- cyclo[C(CH2CH3)(SiI)CHCHCHCH] adsorbed on Ru/Si-terminated CsCl-type RuSi(110): rev-vdW-DF2 shortest interfacial Si–Ru bond, adsorbate Si to surface Ru 2.44 Å, nearest-neighbor distance from adsorbate Si to surface Si 2.58 Å, shortest interfacial C–Ru bond, adsorbate C to surface Ru 2.26 Å, largest C-C bond length inside the adsorbate 1.57 Å, length of the C–Si bond in the adsorbed state 2.01 Å, length of the Si–I bond in the adsorbed state 2.54 Å
- DMAS on bare Ru(0001), coverage 0.99 per nm², reacted: split into SiC2H6N (on Ru) and 3 × H (on Ru), 3 Si-H bonds opened: rev-vdW-DF2 closest bonding distance of adsorbate Si to surface Ru 2.34 Å